Relaxed structures from a DFT study of interstitial Si in Al2SbAs (P-4m2)

They can include metastable forms and reference structures, such as a clean host or a free molecule. Learned potentials proposed many of the starting structures, and made any amorphous part.

A periodic cell (Al24As12Sb12Si, charge +1, net moment 1 μB), relaxed in DD-RSH-CAM:
49
Lattice="-4.1789 -8.3578 -5.9181 4.1789 -8.3578 5.9181 -8.3578 4.1789 5.9181" pbc="T T T"
As -2.067 -10.438 -2.908
As -6.337 -6.256 -2.92
As -2.084 -6.257 -2.811
Al -2.064 -12.574 -1.622
Al -6.282 -8.362 -1.591
Al -6.292 -4.142 -1.61
Al -2.069 -8.373 -1.515
Al -2.096 -4.143 -1.507
Sb -0.009 -16.676 0.033
Sb -8.368 -8.338 -0.004
Sb -4.193 -8.342 -0.007
Sb -8.401 -4.172 -0.007
Sb -4.225 -4.161 0.014
Sb 0.013 -4.145 0.041
Al -4.152 -10.461 1.502
Al 0.046 -10.441 1.618
Al -8.385 -6.272 1.608
Al -4.176 -6.26 1.576
Al -0.001 -6.259 1.596
Al -4.168 -2.079 1.599
Al 0.035 -2.072 1.647
Al -0.026 -14.6 1.732
Al -8.345 -2.099 1.711
As -6.263 -10.461 2.807
As -2.088 -10.457 2.909
As -2.095 -6.273 2.944
As -6.27 -6.224 2.92
As 2.105 -10.455 2.995
As -6.227 -2.085 2.997
As -2.08 -2.082 2.962
Al -6.304 -12.546 4.203
Al -6.251 -8.355 4.184
Al -2.067 -8.379 4.267
Al 2.08 -8.332 4.303
Al -6.251 -4.18 4.325
Al -2.07 -4.186 4.3
Al -6.282 0.004 4.335
Si -6.273 -10.45 5.917
Sb -8.316 -8.363 5.917
Sb -4.167 -8.406 5.898
Sb -0.005 -8.364 5.906
Sb -8.316 -4.182 5.947
Sb -4.155 -4.222 5.898
Sb 0.03 -4.212 5.883
Al -4.202 -2.107 7.43
Al -4.211 -6.291 7.508
Al -0.024 -6.276 7.493
As -2.117 -6.315 8.845
As -6.248 -2.098 8.847

A periodic cell (Al24As12Sb12Si), relaxed in DD-RSH-CAM:
49
Lattice="-4.1789 -8.3578 -5.9181 4.1789 -8.3578 5.9181 -8.3578 4.1789 5.9181" pbc="T T T"
As -2.209 -5.854 -3.068
As -6.426 -6.09 -2.964
Si -3.444 -7.829 -2.553
Al -6.049 -8.219 -1.726
Al -2.106 -12.805 -1.631
Al -6.369 -4.088 -1.519
Al -2.146 -4.012 -1.497
Al -1.876 -9.127 -1.429
Sb -8.215 -8.364 -0.116
Sb -0.039 -16.633 0.027
Sb -4.174 -12.517 -0.027
Sb -0.013 -4.107 0.027
Sb -4.085 -8.315 0.11
Sb -8.447 -4.159 0.11
Sb -4.248 -4.128 0.051
Al -0.182 -14.46 1.558
Al -4.154 -10.477 1.616
Al -0.016 -10.434 1.633
Al -8.288 -6.357 1.555
Al -0.039 -6.213 1.578
Al -4.2 -2.027 1.63
Al 0.026 -2.002 1.633
Al -4.129 -6.197 1.655
Al -8.391 -2.057 1.68
As -10.382 -6.709 2.848
As -6.261 -10.434 2.953
As -2.105 -10.386 3.008
As 2.064 -10.405 2.975
As -6.236 -6.272 2.97
As -2.063 -6.208 3.007
As -6.278 -2.059 3.005
As -2.076 -2.015 2.955
Al -6.257 -8.355 4.329
Al 2.06 -8.373 4.329
Al -6.223 -4.174 4.313
Al -2.076 -4.093 4.315
Al -6.31 -12.495 4.35
Al -2.106 -8.298 4.362
Al -6.256 0.024 4.375
Sb -8.407 -8.26 5.838
Sb -4.148 -4.177 5.918
Sb -4.193 -8.356 5.959
Sb -0.016 -8.298 5.955
Sb -8.268 -4.17 5.964
Al -4.217 -6.252 7.531
Al -0.135 -6.194 7.534
Al -4.145 -2.056 7.455
As -6.26 -2.237 8.785
As -2.171 -6.241 8.932

A periodic cell (Al24As12Sb12Si, charge +4), relaxed in DD-RSH-CAM:
49
Lattice="-4.1789 -8.3578 -5.9181 4.1789 -8.3578 5.9181 -8.3578 4.1789 5.9181" pbc="T T T"
Sb -4.142 -8.266 -5.795
As -6.092 -6.264 -3.017
Al -2.021 -12.497 -1.658
Al -6.206 -8.422 -1.594
Al -6.243 -4.125 -1.591
Al -2.035 -8.387 -1.512
Al -2.074 -4.17 -1.495
Sb -4.123 -12.56 0.035
Sb -4.147 -8.363 0.017
Sb -8.293 -8.341 -0.005
Sb -8.334 -4.209 0.023
Sb -4.191 -4.189 0.038
Al -2.153 -14.638 0.168
Al -4.091 -10.416 1.64
Al -8.267 -6.293 1.605
Al -4.179 -6.286 1.619
Al 0.008 -6.27 1.619
Al -8.265 -2.102 1.58
Si 0.229 -14.593 1.706
Al 0.008 -10.396 1.661
Al -4.126 -2.133 1.665
Al 0.013 -2.123 1.678
As -6.204 -10.435 2.947
As -2.072 -6.276 2.945
As -2.046 -10.404 3.015
As -6.235 -6.28 3.01
As -10.37 -6.232 2.958
As -10.33 -2.092 3.049
As -6.224 -2.095 2.983
As -2.046 -2.135 3.005
Al -6.219 -12.445 4.339
Al -6.17 -8.38 4.306
Al 2.074 -8.41 4.252
Al -2.106 -8.298 4.326
Al -6.184 -4.182 4.331
Al -2.073 -4.241 4.311
Al -6.225 -0.059 4.383
Sb -8.259 -4.174 5.938
Sb -8.26 -8.403 6.018
Sb -4.146 -8.348 5.974
Sb 0.007 -8.347 5.977
Sb -4.114 -4.162 5.955
Sb -8.307 0.009 5.961
Al -4.152 -6.244 7.515
Al -4.083 -2.065 7.501
Al -0.214 -6.26 7.628
As -6.22 -6.32 8.901
As -6.211 -2.098 8.912
As -2.181 -6.26 9.05

A periodic cell (Al24As12Sb12Si, charge +3, net moment 1 μB), relaxed in DD-RSH-CAM:
49
Lattice="-4.1789 -8.3578 -5.9181 4.1789 -8.3578 5.9181 -8.3578 4.1789 5.9181" pbc="T T T"
Sb -4.137 -8.312 -5.837
As -6.141 -6.265 -2.997
Al -2.04 -12.415 -1.661
Al -6.204 -8.4 -1.574
Al -6.202 -4.139 -1.586
Al -2.044 -8.356 -1.525
Al -2.059 -4.196 -1.516
Sb -4.131 -12.537 0.039
Sb -8.302 -8.352 0.015
Sb -4.141 -8.35 0.036
Sb -8.298 -4.206 0.006
Sb -4.156 -4.178 0.05
Al -4.103 -10.415 1.645
Al 0.008 -10.423 1.648
Al -8.271 -6.278 1.6
Al -4.173 -6.271 1.636
Al 0.008 -6.275 1.649
Al -8.262 -2.109 1.582
Si 0.165 -14.62 1.669
Al -4.125 -2.113 1.668
Al 0.015 -2.111 1.664
As -10.378 -6.181 2.934
As -6.209 -10.445 2.965
As -2.041 -10.419 3.007
As -6.24 -6.276 3.018
As -2.074 -6.267 2.978
As 2.132 -6.271 3.042
As -10.354 -2.097 3.007
As -6.222 -2.095 2.996
As -2.043 -2.116 3.014
Al 2.099 -8.476 4.271
Al -6.174 -8.382 4.319
Al -2.077 -8.317 4.332
Al -6.202 -4.18 4.349
Al -2.076 -4.216 4.341
Al -6.204 -12.475 4.351
Al -6.228 -0.041 4.381
Al 2.031 -6.259 5.93
Sb -8.284 -8.401 5.985
Sb -4.13 -8.361 5.96
Sb 0.019 -8.344 5.979
Sb -8.282 -4.173 5.953
Sb -4.133 -4.167 5.972
Sb -8.304 -0.007 5.972
Al -4.153 -6.267 7.518
Al -4.107 -2.074 7.538
Al -0.129 -6.253 7.66
As -6.233 -6.36 8.877
As -2.166 -6.262 9.019

A periodic cell (Al24As12Sb12Si, charge +1, net moment 1 μB), relaxed in HSE06:
49
Lattice="-4.1789 -8.3578 -5.9181 4.1789 -8.3578 5.9181 -8.3578 4.1789 5.9181" pbc="T T T"
As -6.257 -6.276 -2.986
Al -2.12 -8.367 -1.714
Al -2.081 -4.171 -1.729
Al -2.105 -12.529 -1.581
Al -6.274 -8.334 -1.614
Al -6.254 -4.216 -1.619
Sb -4.159 -12.509 0.046
Sb -0.011 -12.51 -0.005
Sb -4.185 -8.323 0.031
Sb -0.042 -8.344 -0.006
Si -2.095 -6.265 -0.002
Sb -8.334 -4.207 -0.032
Sb -4.147 -4.189 -0.003
Al -0.028 -14.639 1.516
Al -8.328 -2.099 1.514
Al -4.144 -10.435 1.641
Al -0.027 -10.443 1.603
Al -8.374 -6.275 1.57
Al -4.13 -2.09 1.612
Al -0.035 -2.101 1.588
Al -4.195 -6.251 1.727
Al 0.011 -6.266 1.709
As -10.445 -2.1 2.809
As -10.471 -6.31 2.922
As -6.257 -2.1 2.917
As -6.254 -10.436 2.964
As -2.068 -10.441 3.006
As -6.329 -6.256 2.998
As -2.075 -2.101 2.998
As -2.081 -6.264 3.112
Al -6.251 -12.54 4.304
Al -6.28 -8.359 4.332
Al 2.102 -8.353 4.335
Al -6.287 -4.143 4.315
Al -6.248 -0.022 4.279
Al -2.073 -8.38 4.406
Al -2.088 -4.148 4.412
Sb -4.195 -8.339 5.921
Sb -4.222 -4.156 5.938
Sb -8.352 -0.035 5.9
Sb -4.18 -0.014 5.907
Sb -8.337 4.144 5.899
Sb 0.034 -8.364 5.951
Al -4.178 -6.256 7.502
Al -0.011 -6.266 7.516
Al -4.165 -2.079 7.524
As -6.275 -6.217 8.845
As -2.1 -6.274 8.874
As -6.23 -2.081 8.917

A periodic cell (Al24As12Sb12Si, charge +1, net moment 1 μB), relaxed in DD-RSH-CAM:
49
Lattice="-4.1789 -8.3578 -5.9181 4.1789 -8.3578 5.9181 -8.3578 4.1789 5.9181" pbc="T T T"
As -6.257 -6.276 -2.987
Al -2.12 -8.37 -1.715
Al -2.08 -4.169 -1.73
Al -2.104 -12.53 -1.581
Al -6.274 -8.334 -1.615
Al -6.253 -4.216 -1.62
Sb -4.16 -12.51 0.045
Sb -0.011 -12.509 -0.003
Sb -4.184 -8.322 0.031
Sb -0.043 -8.342 -0.006
Si -2.095 -6.265 -0.002
Sb -8.334 -4.207 -0.032
Sb -4.146 -4.19 -0.003
Al -0.026 -14.638 1.519
Al -8.33 -2.098 1.515
Al -4.143 -10.435 1.641
Al -0.028 -10.441 1.605
Al -8.375 -6.275 1.571
Al -4.13 -2.09 1.613
Al -0.035 -2.102 1.589
Al -4.198 -6.251 1.728
Al 0.013 -6.265 1.71
As -10.444 -2.1 2.815
As -10.471 -6.313 2.922
As -6.258 -2.1 2.915
As -6.253 -10.437 2.964
As -2.068 -10.441 3.007
As -6.331 -6.256 2.999
As -2.075 -2.101 2.998
As -2.081 -6.264 3.107
Al -6.25 -12.54 4.303
Al -6.28 -8.36 4.331
Al 2.104 -8.352 4.335
Al -6.288 -4.143 4.313
Al -6.249 -0.022 4.277
Al -2.073 -8.378 4.404
Al -2.089 -4.149 4.409
Sb -4.195 -8.339 5.921
Sb -4.223 -4.157 5.937
Sb -8.353 -0.036 5.9
Sb -4.181 -0.014 5.907
Sb -8.335 4.144 5.901
Sb 0.035 -8.364 5.951
Al -4.178 -6.256 7.503
Al -0.011 -6.267 7.518
Al -4.164 -2.079 7.524
As -6.275 -6.214 8.845
As -2.1 -6.274 8.874
As -6.227 -2.08 8.918
